{"compound": "interstitial N2 in a-InGaZnO4", "system": "averaged over sites bordering voids, Fermi level at the bottom of the conduction band, N2 gas as reference", "method": "HISS", "remark": "a learned potential made the glass; not checked against measurements; without dispersion", "formation energy (charge 0) [eV]": 1.07}